DFT results

hexagonal Ge3Sb4 (space group P63/m, no. 176) by DFT-LDA → elastic modulus C11 40.07 GPa, elastic modulus C12 20.25 GPa, elastic modulus C13 26.31 GPa, elastic modulus C33 62.48 GPa, elastic modulus C44 0.21 GPa
tetragonal Ba2O6PbSn (space group P4/mmm, no. 123) by LAK (remark: doubtful: it includes the strain energy of another functional's geometry) → heat of formation -2.25 eV per atom
tetragonal Co3Mn2Ni3 (space group P-4m2, no. 115), uniaxial strain ε = +2% along [001] by MEAM (force field) → mean atomic volume 11.3 Å³ per atom
LuAgOS (space group I-4m2) by SevenNet-0 (machine-learned potential) → heat of formation -1.53 eV per atom
tetragonal BiGeS4Sb (space group I-4m2, no. 119) by RPBE → heat of formation -0.14 eV per atom
YScAl2N4 (space group Pmm2), -3% biaxial strain in the (001) plane by LAK → reciprocal of the direction-averaged inverse hole effective mass 0.439 m0
S4WZr, sheet by DFT (PBEsol) → DOS within ~0.2 eV of E_F 0.578 states/eV per atom
CuAu-type In0.5Ga0.5As, +0.75% (001) biaxial strain by DFT (PBE) → energy relative to the unstrained structure 0.706 meV atom⁻¹, average of the two in-plane principal stresses (tension taken as positive) 0.609 GPa
monoclinic AlCl3 (space group C2/m, no. 12), +2.4% (001) biaxial strain by r2SCAN+D3(BJ)-ATM → electron effective mass m* 1.17 m0
CsCl-type HgMn by DFT-LDA → DOS within ~0.4 eV of E_F 0.662 states/eV per atom, max. atomic spin moment m_s 3.574 Bohr magnetons; vs experimental value: ordered moment 3.7 μB (powder, for Mn, neutron diffraction)
hexagonal ordered InSe0.5S0.5 (space group P-6m2, no. 187), +1% (0001) biaxial strain by PET-MAD-S 1.6+D3(BJ) (machine-learned potential) → energy relative to the unstrained structure 1.543 meV atom⁻¹, average of the two in-plane principal stresses (tension taken as positive) 0.863 GPa
trigonal SZn (space group P3m1, no. 156) by HSE06@PBE → computed bandgap energy 3.17 eV; vs experimental value: SZn (phase not stated): band gap 3.7 eV (298 K)
MoS2, sheet, isotropic in-plane strain of +1.2% by r2SCAN meta-GGA → electron effective mass m* 0.40 m0
rhombohedral CoIn2Li4Zn (space group R3m, no. 160) by RPBE (remark: doubtful: it includes the strain energy of another functional's geometry) → heat of formation -0.10 eV per atom
tetragonal AsGa2InN2 (space group I-4m2, no. 119) by DFT (PBE) → mean atomic volume 16.8 Å³ per atom
Heusler Co2SiV, using the Co2FeSi cell parameters by PET-OMat-S (machine-learned potential) (remark: without LO-TO splitting) → maximum zone-center phonon frequency (no LO-TO splitting) 325 1/cm